DFT results

Crystal & Space group & System & Functional & Remark & Result \\
\hline
Ti substitution for Al at the coincidence-lattice interface between RuAl(110) and O-terminated α-quartz SiO2(0001) & - & substituting on the most compressed Al site, one solute atom per 1.26 nm², matched at 10:6 surface cells, rotated by 0°, SiO2 strained by 1.1% and -1% & r2SCAN meta-GGA & not checked against measurements; an idealized interface, with no sites tried inside the SiO2; the partner has distorted; may not be fully relaxed; the host has moments that may be an artifact; the interface was relaxed in a higher electronic state & segregation energy from a substitutional site in bulk RuAl (negative if bound) -0.29 eV \\
a-InGaO (In:Ga = 1:2) & - & hydroxyl's O at interstitial H (charge -1; with two electrons trapped on metals) & r2SCAN meta-GGA & such values missed their lab check; a learned potential made the glass; some sites may ionize in a larger cell; some sites aren't minima in HSE06; most sites include a lasting rearrangement of the glass; most sites are probably less stable than at charge +1 & size of the quadrupole coupling C_Q of ¹⁷O (mean over the 4 sites where it's bonded to 2 In and 1 Ga) 5.02 MHz; size of the quadrupole coupling C_Q of ¹⁷O (mean over the 11 sites where it's bonded to 1 In and 1 Ga) 6.20 MHz; size of the quadrupole coupling C_Q of ¹⁷O (mean over the 7 sites where it's bonded to 1 In and 2 Ga) 4.46 MHz \\
amorphous In-Ga-Zn oxide (In:Ga:Zn = 2:3:1) & - & In atom (bonded to 6 O; 3.83 Å from the defect) at interstitial H (charge -1; as a hydroxyl; nearest metals Ga at 2.3 Å, Ga at 2.3 Å, Ga at 2.7 Å, In at 2.8 Å and In at 2.9 Å) & HSE06 on r²SCAN geometries & such values missed their lab check, which had only other elements; a learned potential made the glass; metals trap two of the electrons, and in HSE06 such forms are almost never as stable as charge +1 & quadrupole coupling C_Q of ¹¹⁵In -253 MHz \\
clean NiAl(110) & - & ordered monolayer of the phosphonic acid C6H2F5O3P (R-PO(OH)2 → RPO3H* + ½ H2, R = pentafluorophenyl), coverage 2.89 molecules nm⁻², 1 per surface cell & rev-vdW-DF2 & - & mean number of bonds to the surface 2 per molecule; mean bond length from the molecule's O to the surface's Al 1.90 Å \\
rhodium at the sigma-3 (110) CSL twist boundary of body-centred cubic Mo & - & 1 solute atom per 0.84 nm² & GGA-PBEsol & only its sign in r2SCAN was checked against measurements & Rice-Wang change in the work of separation per solute atom (negative if embrittling) (solute at its most stable site on either fracture surface) -0.40 eV \\
metathesis reaction SiCl3CH3 + Al(CH3)3 → SiCl2(CH3)2 + Al(CH3)2Cl in the gas phase & - & - & r²SCAN-D4//ωB97X-D3(BJ) & not checked against measurements & activation enthalpy at 298 K (from separated reactants, singlet path) 72.0 kJ/mol \\
Mg3CdTe4 (magnesium cadmium telluride) & P-43m & Cu interstitial, ordered phase of the alloy & DD-RSH-CAM & a lower state may be missing; a further charge may be stable; this method missed its lab check & highest stable charge 1 e; lowest stable charge -1 e \\
diamond cubic Si & Fd-3m & S on Si's site next to interstitial N, in its lowest form at each charge & HSE06 hybrid DFT & - & relaxation volume (charge +1, Fermi level at the valence band top) 10.5 Å³; relaxation volume (charge +1, Fermi level at the conduction band bottom) 7.7 Å³; slope of the formation energy with tensile biaxial strain in the (001) plane (charge +1, Fermi level at the valence band top, minimum over orientations) -121 meV/%; slope of the formation energy with tensile biaxial strain in the (001) plane (charge +1, Fermi level at the valence band top, maximum over orientations) -1 meV/%; slope of the formation energy with tensile strain under uniaxial stress along [110] (charge +1, Fermi level at the valence band top, minimum over orientations) -131 meV/%; slope of the formation energy with tensile strain under uniaxial stress along [110] (charge +1, Fermi level at the valence band top, maximum over orientations) 30 meV/% \\
SiF3–NHBH2 + H3O⁺(aq) (Si–N acid hydrolysis, SiBN cluster model) & - & plus 3 explicit H2O, etchant conc. 1 M, proceeding associatively & LC-ωPBE-D3(BJ)/SMD//B3LYP-D4 & this method missed its lab check; probably too high, as the hydronium must stay beside the bond & Gibbs energy of the reactant complex relative to the separated reactants (25 °C) 37.3 kJ/mol; Gibbs energy of the first transition state relative to the separated reactants (Si-O forms, 25 °C) 57.9 kJ/mol; Gibbs energy of the first intermediate relative to the separated reactants (adduct, 25 °C) 54.4 kJ/mol; Gibbs energy of the second transition state relative to the separated reactants (Si-O forms, 25 °C) 92.8 kJ/mol; Gibbs energy of the second intermediate relative to the separated reactants (adduct, 25 °C) 76.7 kJ/mol; Gibbs energy of the third transition state relative to the separated reactants (H transfer, 25 °C) 77.1 kJ/mol \\
SiF_ads on iridium (100) & - & - & r²SCAN+rVV10//rev-vdW-DF2 & the same calculation in rev-vdW-DF2 missed its lab check & formation energy (against HF(g), SiH4(g) and H2(g)) -4.55 eV \\
Ru(acac)3* -> Ru(CH3C(O)CHC(CH2)O)(acac)2* + H* on Ru(10-15), CH3 precoverage 4.1 per nm² & - & 1.69 nm² cell, acac: acetylacetonate & RPBE//rev-vdW-DF2 & any barrier to entering the layer is left out & energy of the transition state relative to the gas-phase reactant 3.08 eV \\
amorphous 2:1:2 indium-gallium-zinc oxide & - & Zn atom (bonded to 4 O; 4.00 Å from the defect) at interstitial H (charge -1; as H on metal; nearest metals Zn at 1.6 Å, In at 1.9 Å, Ga at 3.4 Å, Zn at 3.5 Å and Zn at 3.5 Å) & r2SCAN meta-GGA & not checked against measurements; a learned potential made the glass; usually not the lowest form at this charge; without the cell's charged background, about 0.2 eV higher per unit of positive charge; with the core hole its sign may differ & initial-state Zn 1s binding-energy shift (relative to its element's mean in the defect-free film) 0.04 eV; initial-state Zn 1s binding-energy shift (relative to the same atom without the defect) 0.07 eV \\
a-InGaO (In:Ga = 1:5) & - & O atom (bonded to 1 In and 2 Ga; 2.88 Å from the defect) at an O vacancy (charge +2; the missing O was bonded to 3 Ga; nearest metals Ga at 2.1 Å, Ga at 2.3 Å, Ga at 2.7 Å, Ga at 2.7 Å and Ga at 3.8 Å) & HSE06 on r²SCAN geometries & such values missed their lab check; a learned potential made the glass & quadrupole coupling C_Q of ¹⁷O -3.90 MHz \\
zircon-type ZrSiO4 & - & Zr vacancy, total spin moment of 0 μB in the 0 charge state and 1 μB in the -1 charge state, with a metastable structure in the -1 charge state & r2SCAN meta-GGA & the spin is unsure; one charge is never the lowest (negative U); this method missed its lab check & transition level above valence band (0/-1) 1.33 eV; transition level below conduction band (0/-1) 3.90 eV \\
near-interface H interstitial at coherently strained Al0.25Ga0.75As on GaAs(001) & - & 7.0 Å inside GaAs from interface 2, neighbours 1 As + 1 Ga (charge +1) and 1 Ga (charge -1) & HSE06 hybrid DFT & one site in one model; a metastable level; its depth differs with its charge; this method missed its lab check; includes rebonding & mass-weighted displacement ΔQ between the charge states (0/-1) 10.7 amu^½ Å \\
the reaction [CH3][N]1[Si]2[N]([CH3])[C]12[CH3]* → cyclo[C(CH3)(NCH3)N(CH3)Si]* on Ni(111) & - & - & rev-vdW-DF2 & not checked against measurements; a bond is so stretched that an adsorbate may be little more than its pieces & reaction energy (each species adsorbed separately) 0.74 eV \\